Computed values

Calculations on a (100) slab of RuRh₂Pt [I4̄m2, No. 119] (slab thickness = 3.8 Å) with HSE03 yield a density of electronic states g(E) within roughly 0.2 eV on either side of the Fermi level of 1.395 states/eV per atom.
With DFT (r2SCAN), we obtain for a (101) slab of MoFe₂Pt₃ [P4/mmm, No. 123] (slab thickness = 10.5 Å) a WF of 4.66 eV.
With MACE-MPA-0 (machine-learned potential), we obtain for Sr₅CaSe₆ [P6̄2m, No. 189] a polycrystalline shear modulus in the Voigt-Reuss-Hill approximation of 24.33 GPa, a VRH Young's modulus of 60.65 GPa, a maximum phonon frequency at Γ (simulation cell) of 192.8 cm-1, a mixing enthalpy with respect to P63/mmc CaSe and P63/mmc SrSe of 5.245 meV atom⁻¹, a Poisson's ratio (Voigt–Reuss–Hill average) of 0.246 and a polycrystalline longitudinal sound velocity of 4.105 km s⁻¹.
Calculations on a (110) slab of FeNi₅ [P4/mmm, No. 123] (slab thickness = 6.9 Å) with DFT (LDA) yield a net magnetic moment μ of 0.99 μB per atom.
In experiments on MgWO4 (P2/c), the formation enthalpy is -1515.9 kJ/mol (298.15 K, emf). With r2SCAN+D3(BJ), we obtain for MgWO4 [C2/c] a formation enthalpy of -2.61 eV per atom.
Calculations on neutral interstitial oxygen in Si₃C [Cmcm, No. 63] (32 atoms/cell) with DFT (LDA) yield a density of electronic states g(E) within roughly 0.4 eV on either side of the Fermi level of 0.107 states/eV per atom.
Calculations on Cs₂GeCl₅Br [I4mm, No. 107] with MACE-MPA-0 (machine-learned potential) yield a lowest zone-center optical phonon frequency (negative if imaginary) of 35.21 cm-1.
With TASK, we obtain for a (112̄0) slab of NaBeSb [P6₃/mmc, No. 194] (slab thickness = 6.2 Å) a conduction band minimum below the vacuum level of 2.83 eV.
With HISS, we obtain for a sheet of CaO4Cl2 [Ccce] (1 layer) an electron effective mass m* of 0.98 m₀.
With vdW-DF, we obtain for a 2D form of CrSCl [Pmmn, No. 59] (N = 2 layers) a calculated VBM–CBM gap of 0.39 eV.
With r2SCAN+SOC, we obtain for Zr3W3N4 [C2] a density of electronic states g(E) within roughly 0.4 eV on either side of the Fermi level of 0.426 states/eV per atom.
With vdW-DF2, we obtain for an iodine-for-selenium substitution (site 1 of 3) in ordered Cd₀.₂₅Hg₀.₇₅Se [Pmn2₁, No. 31] (substitution level 1/16) (remark: doubtful: it includes the strain energy of another functional's geometry) an energy of substitution of -0.43 eV.